DFT results

crystal; case; theory; remark; ¹⁷O quadrupole coupling C_Q (eQV_zz/h) [MHz]
amorphous In-Zn oxide (In:Zn = 5:1); "O atom (bonded to 3 In and 1 Zn; to 3 In without the defect; 3.03 Å from the defect) at an O vacancy holding one H (charge +1; as H on metal; the missing O was bonded to 4 In; nearest metals In at 2.0 Å, In at 2.4 Å, In at 2.5 Å, In at 2.7 Å and Zn at 3.1 Å)"; HSE06 on r²SCAN geometries; "such values missed their lab check; a learned potential made the glass"; -2.95
In-Ga-Zn oxide (amorphous, 1:3:6 metal atomic ratio); "O atom (bonded to 1 Ga and 3 Zn; 3.27 Å from the defect) at an O vacancy holding two H (charge +2; as one H on metal and a hydroxyl; the missing O was bonded to 4 Zn; nearest metals Zn at 1.8 Å, Zn at 2.1 Å, Zn at 2.7 Å, Zn at 2.9 Å and Ga at 3.5 Å)"; HSE06 on r²SCAN geometries; "such values missed their lab check; a learned potential made the glass"; 1.67